First-principles data

[DFT-HSE06] Fe on Si's site near the interface of pseudomorphic Si0.75Ge0.25 on Si(001), 2.1 Å inside the Si0.75Ge0.25 layer from interface no. 1, 4-fold Si coordination (remark: one site in one model): vertical level above valence band of Si0.75Ge0.25 (charge -2 to -1) = 0.84 eV, relaxation energy after the vertical transition (charge -2 to -1) = 0.04 eV, mass-weighted displacement ΔQ between the charge states (-1/-2) = 0.6 amu^½ Å